Calculated properties

Calculations on H at the (11-21)[1-100] symmetric tilt boundary in hexagonal close-packed Ru (solute coverage of 1.19 nm⁻²) with r2SCAN (remark: this method missed its lab check; the solute's site lies off the boundary plane) yield a segregation energy from its most stable site in bulk Ru (negative if bound) (most stable site) of 0.01 eV.